DFT results

r2SCAN+rVV10 run on planar-constrained hexagonal h-AlN with 16.7% of the cations replaced by Zn and 16.7% by Si, Al32Zn8Si8N48 SQS supercell, one configuration, coherent with wurtzite (0001) at -3% biaxial strain finished: ECN of N = 3.3, average length of bonds to N = 1.776 Å
LAK on r2SCAN geometries run on amorphous In-Zn oxide (In:Zn = 2:1), Zn atom (bonded to 5 O; 2.36 Å from the defect) at interstitial H (charge -1; as a hydroxyl; nearest metals Zn at 2.4 Å, Zn at 2.5 Å, Zn at 2.5 Å, Zn at 2.6 Å and In at 3.0 Å) (remark: such values missed their lab check; a learned potential made the glass; it may ionize in a larger cell; metals trap two of the electrons, and in HSE06 such forms are almost never as stable as charge +1) finished: ⁶⁷Zn NQCC (C_Q) = -11.8 MHz
r2SCAN run on amorphous Ga2O3 (a-Ga2O3), O atom (bonded to 3 Ga; 2.76 Å from the defect) (the higher in coupling of 2 such) at an O vacancy holding one H (charge +1; as H on metal; the missing O was bonded to 3 Ga; nearest metals Ga at 1.9 Å, Ga at 2.2 Å, Ga at 2.6 Å, Ga at 2.7 Å and Ga at 2.9 Å) (remark: such values missed their lab check; a learned potential made the glass) finished: C_Q(¹⁷O) = 5.27 MHz, quadrupolar asymmetry parameter η_Q = 0.31
r2SCAN+rVV10 run on β-Si3N4(10-10) with 4.5 NH2 and 4.5 NH per nm², band of the rock of CH3 bonded to Si (mixed with the antisymmetric Si-C stretch of CH3 bonded to Si; the 2nd highest in wavenumber of 3 such; 2 modes per cell) at the reacting site after the step N-H* + SiMe3(NMe2) → N-SiMe3* + HNMe2, 1.3 nm² cell (remark: not checked against measurements; the product may have lower forms) finished: IR intensity per cell with the field normal to the surface = 6.7 km/mol
TASK on r2SCAN geometries run on GaAlAs2 (P-4m2) with Si on 3.12% of the As sites (6.8×10²⁰ cm⁻³), ordered alloy, periodic array of neutral dopants, at the undoped r2SCAN lattice, no spin-orbit coupling (remark: not checked against measurements) finished: number of free holes contributed by each dopant atom = 1
transition-state theory on ωB97M-V//r2SCAN+rVV10 run on hydroxylated rutile SnO2 (110) surface with terminal and bridging OH densities of 4.7 and 4.7 nm⁻² respectively, reaction O-SnCl3* + H2O → O-SnCl2(OH)* + HCl (co-reactant's ligand exchange; following O-H* + SnCl4 → O-SnCl3* + HCl; the grafted Sn is bonded to one O and one OH of the surface), slab model with a 1.29 nm² lateral cell (remark: r2SCAN+rVV10 missed its lab check on barriers; sensitive to the slab's thickness; the products lie above the transition state) finished: log10 k (s⁻¹) for barrier crossing from the adsorbed state, 300 °C = 4.2, log10 k (s⁻¹) for barrier crossing from the adsorbed state, 400 °C = 5.5
PBEsol run on (Ca, Mo)-codoped t-ZrO2 (P42/nmc) with dopants on 6.25% and 6.25% of cation sites, respectively, stress-free, Zr28Ca2Mo2O64 SQS supercell, one configuration (remark: the same calculation in r2SCAN+rVV10 missed its lab check) finished: relative energy with respect to the ferroelectric Pca2_1 phase = -15.6 meV per formula unit
ωB97M-V//r2SCAN+rVV10 run on (0001) surface of LaF3, ligand transfer F* + B(OCH3)3 → OCH3* + BF(OCH3)2, which hands OCH3 to a top La atom (originally bonded to 9 F), periodic surface cell, 1.33 nm² in area (remark: r2SCAN+rVV10 missed its lab check on barriers; a higher saddle may lie on the way; a lower path may exist; the saddle covers only a later part of the step) finished: activation energy from the adsorbed state = 1.21 eV, E_TS − E_separated reactants = -0.07 eV
HSE06 run on an In vacancy near the interface of Al2O3 on In-terminated InP(001), 6.5 Å into the InP from interface 1, the upper cation-terminated (001) face of InP against Al2O3, at a site bonded to 4 P (remark: one site in one model; the defect moves or rebonds away from this site; not converged with the cell's size; this method missed its lab check; includes rebonding) finished: 1D configuration coordinate offset ΔQ, charge states +1/-3 = 18.8 amu^½ Å
r2SCAN+rVV10 run on Mg-substituted polar orthorhombic HfO2 with Mg on 3.12% of cation sites, having compensating vacancies on 1.56% and uncompensated vacancies on 1.56% of its O sites, stress-free, Hf31MgO62 SQS supercell, one configuration (remark: not checked against measurements) finished: a lattice parameter = 5.218 Å, unit-cell parameter b = 5.011 Å, unit-cell edge c = 5.048 Å
RPBE//r2SCAN+rVV10 run on a-SiO2 surface, F surface density 4.1 nm⁻², ligand transfer F* + Ga(NMe2)3 → NMe2* + GaF(NMe2)2, which hands NMe2 to a top Si atom (originally bonded to 3 O and 1 F), periodic surface cell, 1.45 nm² in area (remark: not checked against measurements; one patch of a glass that a learned potential made; other bonds change too; the surface is metastable, as it has a lower form) finished: energy of the separated products relative to the separated reactants = -0.01 eV, E(adsorbed products) − E(separated reactants) = 0.32 eV, reaction energy of the product desorption step = -0.33 eV
LAK on r2SCAN geometries run on amorphous 1:1:4 indium-gallium-zinc oxide, Zn atom (bonded to 4 O; 2.80 Å from the defect) at interstitial H (charge -1; as a hydroxyl; nearest metals Ga at 2.4 Å, Ga at 2.6 Å, Ga at 2.6 Å, Zn at 2.7 Å and Zn at 2.8 Å) (remark: such values missed their lab check; a learned potential made the glass; it may ionize in a larger cell; metals trap two of the electrons, and in HSE06 such forms are almost never as stable as charge +1; includes a lasting rearrangement of the glass) finished: ⁶⁷Zn NQCC (C_Q) = 24.1 MHz